Computed values

wet-etch step in which HF in water breaks the Ga-P bond of the GaP cluster model Ga(OH)₂(H₂O)-PH₂, no further explicit waters, etchant at 1 mol/L, a path on which the metal first binds the new group; ωB97M-V/C-PCM//B3LYP-D4 (remark: this method missed its lab check; includes the metal's uptake of water; the metal may hold too few waters); complexation free energy at 25 °C (reactant complex minus separated reactants) -11.6 kJ mol⁻¹; relative Gibbs energy of TS1 (Ga-F bond forming and H transfer, 25 °C, separated reactants taken as zero) 18.4 kJ mol⁻¹; G(first intermediate) − G(separated reactants) at 25 °C (intermediate with the bond intact and a new non-water group on the metal) -44.7 kJ mol⁻¹; ΔG(TS2, 2 H transfers) vs. separated reactants at 25 °C 37.5 kJ mol⁻¹; relative free energy of the bond-intact second intermediate bearing a new non-aqua ligand on the metal (25 °C, sum of isolated reactants set to zero) -24.4 kJ mol⁻¹; Gibbs free energy change from the isolated reactants to transition state 3 (gallium–phosphorus bond scission) at 25 °C 3.1 kJ mol⁻¹
Ge–O bond cleavage in Ge(OH)₃-OSi(OH)₃ (a cluster model of SiGe oxide) by aqueous HF₂⁻, 3 additional explicit H₂O, etchant at 1 mol L⁻¹, associative reaction path; LC-ωPBE-D3(BJ)/SMD//B3LYP-D4 (remark: this method missed its lab check; the change with temperature is unreliable); common logarithm of the transition-state theory (TST) rate per bond per second in 1 molar etchant at 80 °C 6.8
a-InGaZnO (In:Ga:Zn = 1:2:1), O atom (bonded to 1 In, 1 Ga and 1 Zn; 3.28 Å from the defect) at an O vacancy holding one H (charge -1; as H on metal; the missing O was bonded to 1 In, 2 Ga and 1 Zn; nearest metals Ga at 1.8 Å, In at 2.0 Å, In at 2.2 Å, Zn at 2.5 Å and In at 3.2 Å); HSE06 on r2SCAN geometries (remark: such values missed their lab check; a learned potential made the glass; the structure isn't a minimum in HSE06; metals trap two of the electrons, and in HSE06 such forms are almost never as stable as charge +1); ¹⁷O QCC (C_Q) 5.18 MHz
gaseous MeNH2, name: methylamine; ωB97M-V without VV10//ωB97X-D3(BJ); permanent dipole moment 1.33 D; electronic contribution to the mean static polarizability 3.82 Å³
amorphous Al₂O₃ with 7.2×10¹⁴ OH/cm², H2 adsorbed on a full inhibitor layer of pivalic acid (bound by tBuCOOH + OH* → C5H9O2* + H2O; 3.6 per nm²), 1.11 nm² periodic slab, gas held at 10 Pa; transition-state theory on r2SCAN+rVV10 (remark: this method missed its lab check on layers' densities and losses; one patch of a glass that a learned potential made; the slab has a lower form); log10 of the equilibrium fractional coverage by the intact molecule at 250 °C, ignoring reactions -7.2
gas-phase reaction MoHBr3 → MoBr2 + HBr; ωB97M(2)//ωB97M-V (remark: not checked against measurements; the products need a change of spin); single-step enthalpy barrier at 298 K 258.1 kJ mol⁻¹
(111) face of silicon capped with chlorine atoms, reaction H(g) + Cl* → HCl(g) (abstraction by a radical) at a surface Si atom, 1.15 nm² surface cell; r2SCAN+rVV10 (remark: not checked against measurements); adsorption energy before reaction (negative if bound) -0.05 eV; energy of the separated products relative to the separated reactants -0.40 eV; pre-desorption reaction energy, from separated reactants to adsorbed products -0.65 eV; product desorption energy 0.25 eV
N penetration into Mo(110), 1.8 N/nm², most stable site at depth ≤ 2.15 Å → most stable site at 2.15–4.3 Å depth; r2SCAN+rVV10 + harmonic transition-state theory on rescaled rev-vdW-DF2 geometries and vibrations; base-10 logarithm of the rate constant in s⁻¹ at 200 °C -5.4; base-10 logarithm of the rate constant in s⁻¹ at 300 °C -2.2; base-10 logarithm of the rate constant in s⁻¹ at 400 °C 0.0
Ti in P63/mmc, Ag on Ti's site at the prismatic ⟨a⟩ edge dislocation, Burgers vector 1/3⟨11-20⟩, line along [0001], glide plane (1-100), one defect per 9.2 Å of line; RPBE on PBEsol geometries (remark: the same calculation in r2SCAN missed its lab check in other metals); dislocation binding energy Eb (Eb > 0 means attraction) 0.32 eV
gas-phase reaction SiH4 + HF → SiH3F + H2; PBE0-D3(BJ); magnitude of the imaginary vibrational frequency at the first-order saddle point 1140 1/cm; interatomic distance between fluorine and hydrogen in the transition state, for the bond that breaks 1.215 Å; interatomic distance between silicon and hydrogen in the transition state, for the bond that breaks 1.698 Å; length of the incipient H-H bond at the saddle point 0.967 Å; Si···F separation in the TS structure for the nascent bond 1.941 Å
cubic nickel zinc antimonide (NiZnSb) in F4̄3m, No. 216; r2SCAN + spin-orbit coupling + Boltzmann transport (remark: the same calculation in r2SCAN missed its lab check); intrinsic (phonon-limited) resistivity ρ at 295 K 8.01 μΩ·cm; intrinsic (phonon-limited) resistivity ρ at 373 K 10.3 μΩ·cm; intrinsic (phonon-limited) resistivity ρ at 673 K 18.9 μΩ·cm
attack of HF₂⁻ on Si(OH)₃-OZr(OH)₃ (a cluster representing zirconium silicate) that breaks the Si–O bond in water, 3 additional explicit H₂O, etchant at 1 mol L⁻¹, associative reaction path; ωB97M-V/SMD//B3LYP-D4 (remark: this method missed its lab check; the change with temperature is unreliable; the metal has fewer neighbors than in many solids, so may react far more easily than its film; the metal may hold too few waters; forms with a further bridge, which can be much lower, were left out); Gibbs free energy of activation ΔG‡ at 80 °C for the greatest climb from the reactants or any previously reached minimum 46.3 kJ mol⁻¹; common logarithm of the transition-state theory (TST) rate per bond per second in 1 molar etchant at 80 °C 6.0
Na adatom defect on a suspended 1T-HfS₂ monolayer; r2SCAN+rVV10 + spin-orbit coupling (remark: a shallow level, mostly set by the cell's size; depends on the cell's size; such values missed their lab check); transition level ε(+1/0) measured from the VBM 1.34 eV; transition level ε(+1/0) measured down from the CBM 0.22 eV; ε(+1/0) − E_vac -5.30 eV
O interstitial in amorphous In-Zn-O (In:Zn = 1:3), at a site where it rests at charge 0 as a peroxide ion, with O bonded to Zn at 1.98 Å, In at 2.13 Å, and O bonded to Zn at 1.95 Å, Zn at 2.16 Å, Zn at 2.19 Å, Fermi level at the conduction band minimum, against ½O2; HISS (remark: a learned potential made the glass; not checked against measurements, and a related check on crystals missed; a single hole may be bound too weakly; one site in one model); formation energy of the defect in the -1 charge state -0.07 eV
the second transition state in the aqueous cleavage of the Si-O bond of Si(OH)3-OSiF3 (a cluster model of SiO2) by OH⁻, 3 further explicit waters, etchant at 1 mol/L, associative path; at this point: Si-O breaks; ωB97M-V/SMD//B3LYP-D4; Wiberg bond order (WBO) of the silicon–oxygen bond to the leaving group 0.22; IAO net charge q(Si) of the central atom 1.90 e; net atomic charge of the leaving O from IAO population analysis -1.06 e
InGaZnO₄ (amorphous), Zn atom (bonded to 5 O; 2.63 Å from the defect) at interstitial H (charge +1; as a hydroxyl; nearest metals Zn at 2.5 Å, Ga at 2.5 Å, In at 2.6 Å, Zn at 2.6 Å and In at 2.9 Å); r²SCAN (remark: not checked against measurements; a learned potential made the glass; includes a lasting rearrangement of the glass; without the cell's charged background, about 0.2 eV higher per unit of positive charge; with the core hole its sign may differ); initial-state Zn 1s core-level binding energy shift relative to the Zn average in the defect-free film 0.13 eV; Zn 1s BE shift (initial state only, same atom, defective minus pristine) -0.13 eV
gaseous InF3(OMe2); PBE0-D3(BJ); dipole moment μ 5.47 D; ε_HOMO -9.63 eV; calculated HOMO-LUMO energy gap 7.67 eV; zero-point correction 229.0 kJ mol⁻¹; S°_298 437 J/(mol K); strongest IR band position (harmonic) 608 1/cm
a-HfO₂ with OH coverage of 6.7 nm⁻², Al atom (bonded to O and 2 C, and to O of the surface) of intact adsorbed AlMe2(OiPr), adsorbed at an areal density of 0.84/nm²; r2SCAN on r2SCAN+rVV10 geometries (remark: one small patch, and a learned potential made the glass); ground-state partial charge on Al from Bader analysis 2.36 e; Bader charge on Al in the core-hole state, including the charge of the hole 2.56 e; ΔN_Bader of the adsorbate (core-hole state minus ground state, overestimates charge transfer) 0.20
a-InGaZnO (In:Ga:Zn = 4:2:3), O atom (bonded to 3 In and 1 Zn; 3.07 Å from the defect) at an O vacancy (charge 0; the missing O was bonded to 4 In; nearest metals In at 2.2 Å, In at 2.2 Å, In at 2.4 Å, In at 2.4 Å and In at 3.1 Å); r²SCAN (remark: such values missed their lab check; a learned potential made the glass); ¹⁷O QCC (C_Q) 2.30 MHz; quadrupolar asymmetry 0.73
H2O/2OH defect from one additional water molecule in amorphous In-Ga-Zn-O (cation composition 10:1:1), at a site beside a void where it rests at charge 0 as two hydroxyls, with O bonded to In at 2.15 Å, In at 2.17 Å, and O bonded to In at 2.22 Å, In at 2.23 Å, In at 2.25 Å; HSE06 (relaxed in HSE06) (remark: a learned potential made the glass; not checked against measurements, and a related check on crystals missed; one site in one model); energy of the hydroxyl pair with respect to the undissociated molecule -1.24 eV
monoclinic (P21/c) Hf0.5Zr0.5O2 with Ge on 6.25% of the cation sites, stress-free, one quasi-random Hf15Zr15Ge2O64 cell; HSE06 on r2SCAN+rVV10 geometries (remark: not checked against measurements); energy relative to the polar orthorhombic Pca2_1 phase -60.1 meV per formula unit
cubic Au-Ti-Al compound Au₂TiAl in Fm3̄m, No. 225, J ⟂ [101̄] within the (111) surface plane, single crystal, Fuchs-Sondheimer-type diffuse surfaces with p = 0; RPBE + a Boltzmann size-effect model (remark: not checked against measurements; its bulk resistivity comes from a calculation that missed its lab check; the lattice has imaginary phonons at 295 K in one or more functionals); 295 K resistivity of a square nanowire, 5 nm × 5 nm cross-section 76.4 μΩ·cm; 295 K resistivity of a square nanowire, 10 nm × 10 nm cross-section 63.3 μΩ·cm; 295 K resistivity of a square nanowire, 20 nm × 20 nm cross-section 57.1 μΩ·cm
2H-AlN, pair made of a Ga dopant on an Al site and an O dopant on a N site, charge +1, atom: O with 3 Al at 1.92 to 1.94 Å and 1 Ga at 2.09 Å, part of the defect; HSE06 ΔSCF on r2SCAN geometries (remark: such values missed their lab check); O 1s core-level shift with respect to O_N in the +1 charge state -0.25 eV
an O vacancy with added N near the interface of amorphous HfO2 on amorphous In2O3, 5.4 Å into the amorphous HfO2 from interface 1; r²SCAN (remark: one site in one model; a nearby site is lower; a lower state of another sort isn't counted; a lower structure may be missing; the defect moves or rebonds away from this site; an unsure charge correction; not checked against measurements); energy change on passivation, atoms exchanged with N₂ molecules, Fermi level at midgap of amorphous In₂O₃ (negative if exothermic) 1.59 eV; energy change on passivation from NH₃, evolving 3/2 H₂, with the Fermi level at midgap of amorphous In₂O₃ (exothermic < 0) 2.58 eV